| formula | space group | system | functional | remark | result | measured |
|---|---|---|---|---|---|---|
| CaIr2Sn7 | I4/mmm | - | MS-PBEl | - | N(E) within ~0.2 eV of E_F 0.390 states/eV per atom | - |
| CaFe4Sb12 | Im-3 | no spin | PBEsol | - | calculated band-gap energy 0.0 eV | CaFe4Sb12 (filled skutterudite, Im-3): band gap 0 eV (a metal, no gap) |
| VCu3 | Pmmn | - | OFR2 | doubtful: it includes the strain energy of another functional's geometry | relative energy vs. the P4/mmm polymorph 85.04 meV atom⁻¹ | - |
| Ta2Ir3Co3 | Pm | - | PBEsol | - | N(E) within ~0.2 eV of E_F 0.668 states/eV per atom | - |
| LaFe2Sn | P63/mmc | - | LDA | - | mean atomic volume 20 Å³/atom | - |
| Ta3PdAu2Zn6 | Cmmm | - | PBEsol | - | Debye temperature Θ_D from the average sound velocity 281.5 K | - |
| ordered In0.25Ga0.75P | P3m1 | -1% (10-10) biaxial strain | GFN1-xTB (tight binding) | - | strain energy 2.098 meV atom⁻¹; half-trace of the in-plane stress tensor (compression negative) -1.480 GPa | - |
| Cd2ZnSSe2 | Cmc21 | under uniaxial strain of -1.2% in the [100] direction | Stillinger-Weber (force field) | - | mean atomic volume 25 Å³/atom | - |
| Mn6SSeTe4 | P3m1 | - | r²SCAN | - | mean atomic volume 30 Å³/atom | - |
| Bi3CrNbO9 | P21 | - | PBE+U | - | largest on-site spin moment 2.180 μB | - |
| Mn6CoNi3 | P4mm | - | MEAM (force field) | - | B_0 157 GPa | - |
| HfNbCSi | P-3m1 | - | PET-OMAD-S (machine-learned potential) | without LO-TO splitting | highest optical phonon frequency at Γ 604 cm⁻¹ | - |